First-principles data

Calculations on a pair made of a vacant gallium site and the fluorine interstitial (Va(Ga)–Fᵢ) in alpha-gallium(III) nitride (charge +1, spin 3/2, about C3v symmetry, nucleus: N with 4 Ga at 1.94 to 1.96 Å, 2.95 Å from the atom with the most spin, mean of 6 alike) with HSE06 (remark: a state with opposed spins is lower; the ground state is unsure) yield a principal ¹⁴N hyperfine value (smallest in size) of 0.90 MHz, a principal ¹⁴N hyperfine value (middle in size) of 0.91 MHz, a principal ¹⁴N hyperfine value (largest in size) of 2.98 MHz and a core-polarization part of the isotropic ¹⁴N hyperfine coupling of -0.63 MHz.
Calculations on interstitial nitrogen (Nᵢ) in β-silicon nitride (charge +2, spin 1/2, about Cs symmetry, nucleus: N with 3 Si at 1.68 to 1.76 Å, 3.35 Å from the atom with the most spin, mean of 2 alike) with HSE06 yield a principal ¹⁴N hyperfine value (smallest in size) of 1.51 MHz, a principal ¹⁴N hyperfine value (middle in size) of 1.62 MHz, a principal ¹⁴N hyperfine value (largest in size) of 5.79 MHz and a core-polarization part of the isotropic ¹⁴N hyperfine coupling of -1.29 MHz.
Calculations on a pair made of a carbon-on-nitrogen substitution and a vacant nitrogen site (CN–VN) in wurtzite aluminum nitride (P6₃mc, hexagonal) (charge +3, spin 1/2, about Cs symmetry, nucleus: N with 4 Al at 1.80 to 1.92 Å, 3.1 Å from the atom with the most spin, mean of 2 alike) with HSE06 yield a principal ¹⁴N hyperfine value (smallest in size) of -0.67 MHz, a principal ¹⁴N hyperfine value (middle in size) of -0.70 MHz, a principal ¹⁴N hyperfine value (largest in size) of 2.05 MHz and a core-polarization part of the isotropic ¹⁴N hyperfine coupling of -0.76 MHz.
Calculations on a pair made of a fluorine-on-oxygen substitution and a vacant silicon site (FO–VSi) in sinoite (disilicon dinitride oxide) (charge -1, spin 1, about C1 symmetry, nucleus: N with 2 Si at 1.69 to 1.71 Å, 3.04 Å from the atom with the most spin) with HSE06 yield a principal ¹⁴N hyperfine value (smallest in size) of 2.47 MHz, a principal ¹⁴N hyperfine value (middle in size) of 4.08 MHz, a principal ¹⁴N hyperfine value (largest in size) of 56.2 MHz and a core-polarization part of the isotropic ¹⁴N hyperfine coupling of -17.9 MHz.
Calculations on a pair made of a nitrogen-on-arsenic substitution and a vacant gallium site (NAs–VGa) in ZB gallium(III) arsenide (charge -1, spin 1, about Cs symmetry, nucleus: N with 3 Ga at 1.92 Å, part of the defect, 4.34 Å from the atom with the most spin) with HSE06 yield a principal ¹⁴N hyperfine value (smallest in size) of -0.06 MHz, a principal ¹⁴N hyperfine value (middle in size) of -0.24 MHz, a principal ¹⁴N hyperfine value (largest in size) of 0.43 MHz and a core-polarization part of the isotropic ¹⁴N hyperfine coupling of -0.28 MHz.
With HSE06, we obtain for a vacancy of N next to interstitial H in h-BN (P63/mmc) (at the measured lattice, charge +1, spin 1/2, about Cs symmetry, nucleus: N with 3 B at 1.39 to 1.47 Å, 1.39 Å from the atom with the most spin, mean of 2 alike) (remark: this charge is never the stable one) a principal ¹⁴N hyperfine value (smallest in size) of 6.99 MHz, a principal ¹⁴N hyperfine value (middle in size) of 7.96 MHz, a principal ¹⁴N hyperfine value (largest in size) of 13.6 MHz and a core-polarization part of the isotropic ¹⁴N hyperfine coupling of -1.05 MHz.
Calculations on N on O's site next to N on O's site in monoclinic HfO2 (P21/c) (charge +1, spin 1/2, on the O site with 3 Hf at a mean 2.08 Å and the O site with 3 Hf at a mean 2.08 Å, about C1 symmetry, nucleus: N with 1 N at 1.36 Å and 3 Hf at 2.19 to 2.20 Å, part of the defect, 1.36 Å from the atom with the most spin) with HSE06 yield a principal ¹⁴N hyperfine value (smallest in size) of -8.78 MHz, a principal ¹⁴N hyperfine value (middle in size) of -9.30 MHz, a principal ¹⁴N hyperfine value (largest in size) of 29.1 MHz and a core-polarization part of the isotropic ¹⁴N hyperfine coupling of -12.1 MHz.
With HSE06, we obtain for N on O's site next to interstitial H in HfSiO4 (I41/amd) (charge +1, spin 1/2, about C1 symmetry, nucleus: N with 1 H at 1.03 Å, 1 Si at 1.75 Å and 2 Hf at 2.23 to 2.69 Å, part of the defect and with the most spin) (remark: this charge is never the stable one) a principal ¹⁴N hyperfine value (smallest in size) of -12.7 MHz, a principal ¹⁴N hyperfine value (middle in size) of -12.8 MHz, a principal ¹⁴N hyperfine value (largest in size) of 101 MHz and a core-polarization part of the isotropic ¹⁴N hyperfine coupling of -37.6 MHz.
Calculations on interstitial N in HfZrO4 (Pc) (polar orthorhombic phase, Hf and Zr in alternate (001) planes, charge -2, spin 1/2, about C1 symmetry, nucleus: N with 1 O at 2.05 Å, 2 Zr at 2.11 to 2.27 Å and 2 Hf at 2.11 to 2.46 Å, part of the defect and with the most spin) with HSE06 (remark: this charge is never the stable one) yield a principal ¹⁴N hyperfine value (smallest in size) of -11.8 MHz, a principal ¹⁴N hyperfine value (middle in size) of -12.2 MHz, a principal ¹⁴N hyperfine value (largest in size) of 82.6 MHz and a core-polarization part of the isotropic ¹⁴N hyperfine coupling of -32.6 MHz.
With HSE06, we obtain for a pair made of a nitrogen-on-oxygen substitution and a tin-on-silicon substitution (NO–SnSi) in α-quartz silicon dioxide (P3₂21, trigonal) (charge 0, spin 1/2, about C1 symmetry, nucleus: N with 1 Si at 1.71 Å and 1 Sn at 1.99 Å, part of the defect and with the most spin) a principal ¹⁴N hyperfine value (smallest in size) of -17.5 MHz, a principal ¹⁴N hyperfine value (middle in size) of -19.2 MHz, a principal ¹⁴N hyperfine value (largest in size) of 103 MHz and a core-polarization part of the isotropic ¹⁴N hyperfine coupling of -40.8 MHz.
With HSE06, we obtain for a pair made of gold at a substitutional site and nitrogen at a substitutional site (AuSi–NSi) in diamond cubic silicon (charge 0, spin 1, about C3v symmetry, nucleus: N with 3 Si at 1.85 Å, part of the defect, 2.97 Å from the atom with the most spin) (remark: the ground state is unsure) a principal ¹⁴N hyperfine value (smallest in size) of 0.20 MHz, a principal ¹⁴N hyperfine value (middle in size) of 0.20 MHz, a principal ¹⁴N hyperfine value (largest in size) of -0.30 MHz and a core-polarization part of the isotropic ¹⁴N hyperfine coupling of -0.19 MHz.
With HSE06, we obtain for C on O's site next to N on O's site in beta-Ga2O3 (C2/m) (charge 0, spin 1/2, on the O site with 3 Ga at a mean 1.87 Å and the O site with 3 Ga at a mean 1.87 Å, about Cs symmetry, nucleus: N with 1 C at 1.43 Å and 3 Ga at 1.97 to 2.06 Å, part of the defect, 1.43 Å from the atom with the most spin) (remark: this charge is never the stable one) a principal ¹⁴N hyperfine value (smallest in size) of -4.66 MHz, a principal ¹⁴N hyperfine value (middle in size) of -4.72 MHz, a principal ¹⁴N hyperfine value (largest in size) of 18.9 MHz and a core-polarization part of the isotropic ¹⁴N hyperfine coupling of -7.29 MHz.
With HSE06, we obtain for a pair made of a copper-on-zinc substitution and a nitrogen-on-oxygen substitution (CuZn–NO) in zincite (zinc(II) oxide) (charge 0, spin 1, about C1 symmetry, nucleus: N with 1 Cu at 1.82 Å and 3 Zn at 1.96 to 2.06 Å, part of the defect, 1.82 Å from the atom with the most spin) a principal ¹⁴N hyperfine value (smallest in size) of 0.57 MHz, a principal ¹⁴N hyperfine value (middle in size) of 17.7 MHz, a principal ¹⁴N hyperfine value (largest in size) of 40.9 MHz and a core-polarization part of the isotropic ¹⁴N hyperfine coupling of -19.2 MHz.